Calculated properties

Task: estimate the r²SCAN result for LaZn2Sn2 [I4/mmm].
Answer: interband imaginary permittivity ε″ at 0.5 eV 36, interband imaginary permittivity ε″ at 0.75 eV 42, interband imaginary permittivity ε″ at 1 eV 50, interband imaginary permittivity ε″ at 1.25 eV 46, interband imaginary permittivity ε″ at 1.5 eV 33 and interband imaginary permittivity ε″ at 2 eV 24

Task: estimate the r²SCAN result for La2Mg4RhCu [Amm2, no. 38].
Answer: interband imaginary permittivity ε″ at 0.5 eV 65, interband imaginary permittivity ε″ at 0.75 eV 46, interband imaginary permittivity ε″ at 1 eV 32, interband imaginary permittivity ε″ at 1.25 eV 28, interband imaginary permittivity ε″ at 1.5 eV 24 and interband imaginary permittivity ε″ at 2 eV 20

Q: What does r²SCAN give for CaTi4Ir5 [P4/mmm, no. 123]?
A: The interband imaginary permittivity ε″ at 3 eV is 24 and the interband imaginary permittivity ε″ at 5 eV is 12.

Task: estimate the r²SCAN result for Cu2AgAu9 [P4/mmm, no. 123].
Answer: interband imaginary permittivity ε″ at 3 eV 8.1 and interband imaginary permittivity ε″ at 5 eV 4.5

Task: estimate the r²SCAN result for LaZn2GaGe [P4/nmm].
Answer: interband imaginary permittivity ε″ at 3 eV 20 and interband imaginary permittivity ε″ at 5 eV 8.0

Task: estimate the r²SCAN result for Nb6GaC4 [Cmcm, no. 63].
Answer: interband imaginary permittivity ε″ at 0.5 eV 80, interband imaginary permittivity ε″ at 0.75 eV 57, interband imaginary permittivity ε″ at 1 eV 46, interband imaginary permittivity ε″ at 1.25 eV 35, interband imaginary permittivity ε″ at 1.5 eV 27 and interband imaginary permittivity ε″ at 2 eV 21

Q: What does r²SCAN give for La2ZnN2 [I4/mmm, no. 139]?
A: The interband imaginary permittivity ε″ at 0.5 eV is 18, the interband imaginary permittivity ε″ at 0.75 eV is 20, the interband imaginary permittivity ε″ at 1 eV is 19, the interband imaginary permittivity ε″ at 1.25 eV is 14, the interband imaginary permittivity ε″ at 1.5 eV is 8.6 and the interband imaginary permittivity ε″ at 2 eV is 2.5.

Q: What does r²SCAN give for Zr2MnSi2 [P4/mbm, no. 127]?
A: The interband imaginary permittivity ε″ at 0.5 eV is 38, the interband imaginary permittivity ε″ at 0.75 eV is 34, the interband imaginary permittivity ε″ at 1 eV is 30, the interband imaginary permittivity ε″ at 1.25 eV is 29, the interband imaginary permittivity ε″ at 1.5 eV is 25 and the interband imaginary permittivity ε″ at 2 eV is 18.

Task: estimate the r²SCAN result for Ba2SrMg [P4/mmm, no. 123].
Answer: interband imaginary permittivity ε″ at 0.5 eV 35, interband imaginary permittivity ε″ at 0.75 eV 33, interband imaginary permittivity ε″ at 1 eV 27, interband imaginary permittivity ε″ at 1.25 eV 19, interband imaginary permittivity ε″ at 1.5 eV 13 and interband imaginary permittivity ε″ at 2 eV 6.0

Q: What does r²SCAN give for MgZnGa6 [P4/mmm, no. 123]?
A: The interband imaginary permittivity ε″ at 3 eV is 6.1 and the interband imaginary permittivity ε″ at 5 eV is 1.2.

Task: estimate the r²SCAN result for CaPtInSn [Cmc21, no. 36].
Answer: interband imaginary permittivity ε″ at 3 eV 13 and interband imaginary permittivity ε″ at 5 eV 6.3

Task: estimate the r²SCAN result for TiPdPt2 [P4/mmm].
Answer: interband imaginary permittivity ε″ at 3 eV 33 and interband imaginary permittivity ε″ at 5 eV 6.6

Task: estimate the r²SCAN result for Sc4AuAl12 [Im-3m, no. 229].
Answer: interband imaginary permittivity ε″ at 0.5 eV 87, interband imaginary permittivity ε″ at 0.75 eV 45, interband imaginary permittivity ε″ at 1 eV 39, interband imaginary permittivity ε″ at 1.25 eV 37, interband imaginary permittivity ε″ at 1.5 eV 35 and interband imaginary permittivity ε″ at 2 eV 33

Task: estimate the r²SCAN result for Ti2GeN [P63/mmc, no. 194].
Answer: interband imaginary permittivity ε″ at 3 eV 13 and interband imaginary permittivity ε″ at 5 eV 8.9

Task: estimate the r²SCAN result for SrNiPdP2 [I-4m2].
Answer: interband imaginary permittivity ε″ at 0.5 eV 27, interband imaginary permittivity ε″ at 0.75 eV 19, interband imaginary permittivity ε″ at 1 eV 15, interband imaginary permittivity ε″ at 1.25 eV 12, interband imaginary permittivity ε″ at 1.5 eV 11 and interband imaginary permittivity ε″ at 2 eV 10

Q: What does r²SCAN give for In2Ga2Al [P4/mbm, no. 127]?
A: The interband imaginary permittivity ε″ at 0.5 eV is 203, the interband imaginary permittivity ε″ at 0.75 eV is 136, the interband imaginary permittivity ε″ at 1 eV is 71, the interband imaginary permittivity ε″ at 1.25 eV is 54, the interband imaginary permittivity ε″ at 1.5 eV is 35 and the interband imaginary permittivity ε″ at 2 eV is 21.